When Mn diffusion along the (11-24)[1-100] symmetric tilt grain boundary in hcp Ru is calculated with PBEsol (remark: the same calculation in r2SCAN missed its lab check), the Mn_Ru–V_Ru pair migration barrier along [1-100] is 1.79 eV, the Mn_Ru–V_Ru pair migration barrier along [22-4-3] is 1.66 eV, the E_m of the Mn interstitial/interstitialcy along [1-100] is 2.76 eV and the E_m of the Mn interstitial/interstitialcy along [22-4-3] is 2.05 eV.